formula & space group & system & method & volume [Å³/atom] \\
\hline
trigonal TlSiS₃ & P3̄1m, no. 162 & +1% biaxial strain parallel to (0001) & vdW-DF3-opt1 & 22.7 \\